DFT results

crystal; case; theory; remark; areal density of contacts from the film's O to the electrode's Mo [per nm²]; shortest length of contacts from the film's O to the electrode's Mo [Å]; mean length of contacts from the film's O to the electrode's Mo [Å]; areal density of contacts from the film's Hf to the electrode's Mo [per nm²]; shortest length of contacts from the film's Hf to the electrode's Mo [Å]; mean length of contacts from the film's Hf to the electrode's Mo [Å]
shorted metal-ferroelectric-metal structure of Pca2_1 Hf₀.₅Zr₀.₅O₂(001) with Mo(110) as top and bottom electrodes; 8 cation planes thick, ordered alloy, at +1% biaxial strain, bcc Mo strained to fit the film, abrupt single-domain model, polarization counted from cubic fluorite, at the interface that the polarization points away from; r2SCAN+rVV10; not checked against measurements; 18.6; 2.06; 2.19; 12.4; 2.92; 3.40